Computed values

Within r2SCAN meta-GGA, ZnGa14Sn (space group P4/mmm) is found to have a N(E$_{F}$) including spin-orbit coupling of 0.36 per eV per atom.
Within r2SCAN meta-GGA, tetragonal Au$_{2}$PtAl (space group P4mm, tetragonal) is found to have a N(E$_{F}$) including spin-orbit coupling of 0.29 per eV per atom.
Within r2SCAN meta-GGA, monoclinic WNi$_{8}$Pt$_{3}$ (space group Pm, monoclinic) is found to have a N(E$_{F}$) including spin-orbit coupling of 0.91 per eV per atom and an E$_{coh}$ (SOC) of 5.00 eV atom⁻¹.
Within r2SCAN meta-GGA, Ta2Co2RuIrZn2 (space group P-4m2) is found to have a N(E$_{F}$) including spin-orbit coupling of 0.28 per eV per atom and an E$_{coh}$ (SOC) of 5.34 eV atom⁻¹.
Within r2SCAN meta-GGA, HfZrCo2 (space group Cmcm) is found to have a N(E$_{F}$) including spin-orbit coupling of 0.45 per eV per atom and an E$_{coh}$ (SOC) of 5.59 eV atom⁻¹.
Within r2SCAN+rVV10, AuTe2Br (space group Cm, No. 8) is found to have a N(E$_{F}$) including spin-orbit coupling of 0.08 per eV per atom.
Within r2SCAN meta-GGA, orthorhombic ScAu$_{2}$Al$_{4}$ (space group Pnma, orthorhombic) is found to have a N(E$_{F}$) including spin-orbit coupling of 0.26 per eV per atom.
hexagonal Pt$_{3}$In$_{2}$ (space group P6$_{3}$/mmc, hexagonal) was studied in r2SCAN meta-GGA, where its N(E$_{F}$) including spin-orbit coupling equals 0.16 per eV per atom.
trigonal Sr$_{3}$Al$_{2}$HfO$_{9}$ (space group P-3m1, trigonal) was studied in r2SCAN meta-GGA, where its N(E$_{F}$) including spin-orbit coupling equals 0.33 per eV per atom.
Within r2SCAN meta-GGA, tetragonal LaPtZnGe$_{2}$ (space group I-4m2, tetragonal) is found to have a N(E$_{F}$) including spin-orbit coupling of 0.24 per eV per atom.
Within r2SCAN meta-GGA, orthorhombic MnPt$_{14}$Ga (space group Amm2, orthorhombic) is found to have a N(E$_{F}$) including spin-orbit coupling of 0.91 per eV per atom.
tetragonal Sr$_{2}$Pt$_{3}$CuZn$_{4}$ (space group P-4m2, tetragonal) was studied in r2SCAN meta-GGA, where its N(E$_{F}$) including spin-orbit coupling equals 0.34 per eV per atom.
tetragonal Ba$_{2}$Au$_{3}$Zn$_{4}$Sn (space group P-4m2, tetragonal) was studied in r2SCAN meta-GGA, where its N(E$_{F}$) including spin-orbit coupling equals 0.51 per eV per atom.
monoclinic FeAuSb$_{4}$ (space group P2$_{1}$/c, monoclinic) was studied in r2SCAN meta-GGA, where its N(E$_{F}$) including spin-orbit coupling equals 0.40 per eV per atom.
orthorhombic Ba$_{3}$Au$_{2}$Zn (space group Pnma, orthorhombic) was studied in r2SCAN meta-GGA, where its N(E$_{F}$) including spin-orbit coupling equals 0.68 per eV per atom.
Within r2SCAN meta-GGA, tetragonal CaY$_{2}$CSb (space group P4/mmm, tetragonal) is found to have a N(E$_{F}$) including spin-orbit coupling of 0.39 per eV per atom.
Within r2SCAN meta-GGA, cubic Co$_{2}$AuSe$_{4}$ (space group Fd-3m, cubic) is found to have a N(E$_{F}$) including spin-orbit coupling of 0.41 per eV per atom.
tetragonal Ag$_{4}$AuF (space group P4/mmm, tetragonal) was studied in r2SCAN meta-GGA, where its N(E$_{F}$) including spin-orbit coupling equals 0.20 per eV per atom.
RhPtZn4Ge2 (space group P-6m2) was studied in r2SCAN meta-GGA, where its N(E$_{F}$) including spin-orbit coupling equals 0.19 per eV per atom.
Within r2SCAN meta-GGA, hexagonal ScIr$_{2}$ (space group P6$_{3}$/mmc, hexagonal) is found to have a N(E$_{F}$) including spin-orbit coupling of 0.27 per eV per atom and an E$_{coh}$ (SOC) of 6.45 eV atom⁻¹.
Within r2SCAN meta-GGA, tetragonal Ir$_{5}$Pt (space group P4/mmm, tetragonal) is found to have a N(E$_{F}$) including spin-orbit coupling of 1.02 per eV per atom and an E$_{coh}$ (SOC) of 6.16 eV atom⁻¹.
orthorhombic Ti$_{4}$TaCo (space group Cmmm, orthorhombic) was studied in r2SCAN meta-GGA, where its N(E$_{F}$) including spin-orbit coupling equals 1.01 per eV per atom and its E$_{coh}$ (SOC) equals 5.17 eV atom⁻¹.
cubic TiMnIrZn (space group F-43m, cubic) was studied in r2SCAN meta-GGA, where its N(E$_{F}$) including spin-orbit coupling equals 0.59 per eV per atom and its E$_{coh}$ (SOC) equals 4.45 eV atom⁻¹.
Within r2SCAN meta-GGA, tetragonal FeNiPt$_{2}$ (space group P4/mmm, tetragonal) is found to have a N(E$_{F}$) including spin-orbit coupling of 0.53 per eV per atom and an E$_{coh}$ (SOC) of 5.16 eV atom⁻¹.